Calculated properties

According to DFT-r2SCAN, Nb₂C (P-3m1) (+2% biaxial strain in the (11-20) plane) has an electronic DOS in a window of about ±0.2 eV centered on the Fermi energy of 0.311 states/eV per atom, a Fermi velocity averaged over the Fermi surface of 3.251 10⁵ m/s, a total energy per atom referenced to zero strain of 15.98 meV/atom and an average in-plane stress (tensile positive) of 8.767 GPa.
According to DFT-r2SCAN, BaCdPt (P4/nmm) has an electronic DOS in a window of about ±0.2 eV centered on the Fermi energy of 0.271 states/eV per atom.
At the rev-vdW-DF2 level, Sn₃SSe₃Te₂ (P3m1) shows an electronic DOS in a window of about ±0.2 eV centered on the Fermi energy of 0.327 states/eV per atom.
According to HSEsol, Co2NiSn (P4/mmm) (on the lattice of Co2NiGa) has an electronic DOS in a window of about ±0.2 eV centered on the Fermi energy of 0.341 states/eV per atom, a spin polarisation in the vicinity of the Fermi level of -13.58 % and a maximum atom-resolved spin moment of 1.810 μ_B.